## tetragonal Mo2IrCo (P4/mmm)
TASK results
theoretical band gap: 0.00 eV

## triclinic Hf3Zr3Pt4Ni2 (P-1), 2/2 superlattice
DFT (LDA) results
theoretical band gap: 0.00 eV